DFT results

With TASK, we obtain for a near-interface Ge dangling-bond defect backed by one Ge and two Si at SiO2 on relaxed Si0.5Ge0.5(001) (1.4 Å into the Si0.5Ge0.5 from interface 1) (remark: one site in one model; one charge is only metastable; the same calculation in HSE06 failed its lab check on Si and SiC) a +1/0 trap level above the Si0.5Ge0.5 valence band edge of -0.24 eV.

With HSE06 hybrid DFT, we obtain for a missing silicon atom near the interface of pseudomorphic Si0.5Ge0.5 on Si(001) (2.0 Å into the Si from interface 1, at a site bonded to 4 Si) (remark: one site in one model; one charge is only metastable; a nearby site is lower; a lower state of another sort isn't counted; this method missed its lab check) a +2/+1 trap level above the Si0.5Ge0.5 valence band edge of -0.42 eV, a trap depth below the Si0.5Ge0.5 conduction band edge, +2/+1 transition of 1.15 eV, a thermodynamic transition level ε(+2/+1) relative to the Si valence band maximum of 0.10 eV, a distance of the (+2/+1) trap level below E_C of Si of 1.03 eV, a +1/0 trap level above the Si0.5Ge0.5 valence band edge of -0.30 eV and a trap depth below the Si0.5Ge0.5 conduction band edge, +1/0 transition of 1.03 eV.